Relaxed structures from a DFT study of atomic H adsorbed on Mo(110) precovered with 12.5 CO per nm²

They can include metastable forms and reference structures, such as a clean host or a free molecule. Learned potentials proposed many of the starting structures, and made any amorphous part.

A slab (C14HMo64O14), relaxed in rev-vdW-DF2 with the first 32 atoms held:
93
Lattice="10.9074 0 0 -3.6358 10.2836 0 0 0 22.5" pbc="T T F"
Mo 0 0 6
Mo 2.727 0 6
Mo 5.454 0 6
Mo 8.181 0 6
Mo -0.909 2.571 6
Mo 1.818 2.571 6
Mo 4.545 2.571 6
Mo 7.272 2.571 6
Mo -1.818 5.142 6
Mo 0.909 5.142 6
Mo 3.636 5.142 6
Mo 6.363 5.142 6
Mo -2.727 7.713 6
Mo 0 7.713 6
Mo 2.727 7.713 6
Mo 5.454 7.713 6
Mo 0.909 1.285 8.226
Mo 3.636 1.285 8.226
Mo 6.363 1.285 8.226
Mo 9.089 1.285 8.226
Mo 0 3.856 8.226
Mo 2.727 3.856 8.226
Mo 5.454 3.856 8.226
Mo 8.181 3.856 8.226
Mo -0.909 6.427 8.226
Mo 1.818 6.427 8.226
Mo 4.545 6.427 8.226
Mo 7.272 6.427 8.226
Mo -1.818 8.998 8.226
Mo 0.909 8.998 8.226
Mo 3.636 8.998 8.226
Mo 6.363 8.998 8.226
Mo 8.165 0.016 10.447
Mo 7.268 2.575 10.45
Mo 3.634 5.146 10.449
Mo 6.359 5.13 10.415
Mo 0.019 7.704 10.441
Mo 5.455 0.001 10.45
Mo 10.882 0.001 10.453
Mo -0.912 2.579 10.456
Mo 1.811 2.575 10.45
Mo 4.534 2.563 10.453
Mo -1.812 5.146 10.461
Mo 0.906 5.146 10.461
Mo -2.705 7.707 10.46
Mo 2.728 7.716 10.45
Mo 5.462 7.732 10.465
Mo -0.923 10.26 10.462
Mo -1.826 9.003 12.594
Mo 6.382 9.002 12.596
Mo 0.91 1.262 12.685
Mo 3.646 1.29 12.693
Mo 6.37 1.28 12.693
Mo 9.084 1.288 12.681
Mo -0.007 3.861 12.709
Mo 2.723 3.854 12.689
Mo 5.477 3.87 12.684
Mo 8.183 3.879 12.688
Mo -0.894 6.43 12.735
Mo 1.84 6.419 12.684
Mo 4.575 6.428 12.683
Mo 7.323 6.505 12.678
Mo 0.927 8.991 12.713
Mo 3.654 8.997 12.685
H -0.543 8.153 13.703
C 1.755 0.479 14.359
C 7.222 0.688 14.447
C 9.951 0.686 14.418
C 5.431 5.799 14.428
C 4.562 8.387 14.398
C 4.472 0.745 14.468
C 6.262 3.246 14.454
C 0.767 3.253 14.492
C 3.504 3.28 14.475
C 2.56 5.849 14.497
C 7.893 7.241 14.486
C 1.647 8.443 14.536
C 8.933 3.54 14.552
C -0.334 5.973 14.642
O 1.937 0.131 15.46
O 10.132 0.439 15.543
O 4.882 8.316 15.518
O 7.382 0.562 15.594
O 4.627 0.654 15.617
O 0.924 3.088 15.633
O 6.385 3.11 15.603
O 3.66 3.182 15.623
O 2.732 5.743 15.642
O 5.627 5.699 15.572
O 8.056 7.595 15.583
O 9.089 3.429 15.696
O 1.819 8.328 15.678
O -0.191 5.892 15.786
